Computed values

Calculations on ZnAlVO4 (space group Imma, #74) with r2SCAN+U yield a vibrational Helmholtz energy A_vib at 50 K of 76 meV per atom, a vibrational Helmholtz energy A_vib at 100 K of 75 meV per atom, a vibrational Helmholtz energy A_vib at 200 K of 69 meV per atom, a vibrational Helmholtz energy A_vib at 298 K of 57 meV per atom, a vibrational Helmholtz energy A_vib at 600 K of -14 meV per atom and a vibrational Helmholtz energy A_vib at 1000 K of -163 meV per atom. Calculations on WMo2Se6 (space group P3m1, #156) with r2SCAN+rVV10 yield a computed minimum direct band gap with spin-orbit coupling of 1.12 eV. With HSE06 + SOC, we obtain for p-type carriers in K2PbCr2O8 (space group R-3m, #166) (remark: The holes are so heavy that they may hop rather than move in bands, which the calculation assumes) a maximum PF/τ at 300 K of 19 ×10¹⁰ W/(m K² s), a maximum PF/τ at 600 K of 20 ×10¹⁰ W/(m K² s) and a maximum PF/τ at 900 K of 20 ×10¹⁰ W/(m K² s). With r2SCAN+rVV10, we obtain for GaPSe4 (space group I-4, #82) (at a temperature of 600 K) a κph of 1.7 W/m·K, an isotope-pure lattice thermal conductivity (LTC) of 1.7 W/m·K, a lattice thermal conductivity at a crystallite size of 100 nm of 1.3 W/m·K, a lattice heat diffusivity of 1.1 mm²/s, a CV/V of 1.57 MJ/(m³ K) and a mode-heat-capacity-weighted average anharmonic linewidth as a percentage of frequency of 2.4. With r2SCAN + SOC, we obtain for electrons in NbTe4 (space group P4/mcc) (remark: The undoped crystal's own electrons and holes change the coefficient by 10 μV/K or more up to 10²¹ per cm³ at 300 K, up to 10²¹ at 600 K and up to 10²¹ at 900 K, and the second set's often at heavier doping and lower temperature too. Those values hang on the overlap, and on giving electrons and holes the same relaxation time. r2SCAN can close a real gap. HSE06 gives these bands no gap) a S (600 K, doping 1e+18 cm⁻³) of -16 μV K⁻¹, a S (600 K, doping 1e+19 cm⁻³) of -16 μV K⁻¹, a S (600 K, doping 1e+20 cm⁻³) of -16 μV K⁻¹ and a S (600 K, doping 1e+21 cm⁻³) of -8 μV K⁻¹. With DFT-r2SCAN, we obtain for the Al 2p level in B2 RuAl (space group Pm-3m, #221) (reference: aluminium, in space group 225) a Fermi-referenced EB of 71.60 eV, a core-level shift of -1.10 eV, a core-level binding energy shift due to initial-state effects of -1.59 eV and a final-state contribution to the CLS of 0.49 eV. Calculations on BaCaMgSbAs (space group Cmc2_1, #36) with r2SCAN+rVV10 yield a Mg–As nearest-neighbor distance of 2.75 angstrom, a Mg–Sb nearest-neighbor distance of 2.80 angstrom, a Ca–As nearest-neighbor distance of 3.06 angstrom and a Ba–As nearest-neighbor distance of 3.44 angstrom. Calculations on NaAgPbBr4 (space group Imma) with r2SCAN+rVV10 yield a maximum phonon wavenumber of 196 cm⁻¹, a highest zone-centre LO frequency of 196 cm⁻¹, a phonon band centre of 91 cm⁻¹, a ΘD from the first moment of the phonon DOS of 175 K, a largest gap in the vibrational density of states (VDOS) of 0 cm⁻¹ and a zero-point energy of 17.0 meV per atom. Calculations on Sr3Te2Se (space group Immm, #71) with r2SCAN+rVV10 yield a maximum phonon wavenumber of 182 cm⁻¹, a highest zone-centre LO frequency of 182 cm⁻¹, a phonon band centre of 104 cm⁻¹, a ΘD from the first moment of the phonon DOS of 200 K, a largest gap in the vibrational density of states (VDOS) of 0 cm⁻¹ and a zero-point energy of 19.4 meV per atom. Calculations on Lu2Ti2O7 (space group C2/m, #12) with DFT-HSE06 yield an electronic part of the relative permittivity (εel) of 3.72, a refraction index of 1.93, a birefringence of 0.069, a normal-incidence reflectance below the band gap of 0.100 and an electronic part of the polarisability (αel) of 17.7 Å³ per formula unit. With DFT-r2SCAN, we obtain for Li2S (space group Pnma, #62) (at a temperature of 300 K) a lattice thermal conductivity along the a axis within a single 100 nm grain of 1.7 W/m·K, a grain-interior phonon thermal conductivity parallel to b at 100 nm grain size of 1.8 W/m·K and a grain-interior phonon thermal conductivity parallel to c at 100 nm grain size of 1.6 W/m·K. Calculations on the Si 2p level in SrSi2 (space group P4_332, #212) (reference: silicon, in space group 227) with DFT-r2SCAN yield a Fermi-referenced EB of 99.02 eV, a core-level shift of 0.23 eV, a core-level binding energy shift due to initial-state effects of 0.60 eV and a final-state contribution to the CLS of -0.38 eV.